MACE-MPA-0 (machine-learned potential) gives CaSe2 (I4/mmm, No. 139) a heat of formation of -1.16 eV per atom. GGA-PBEsol predicts that Pd2CoFe9 (P4/mmm, No. 123) has a heat of formation of 0.06 eV per atom.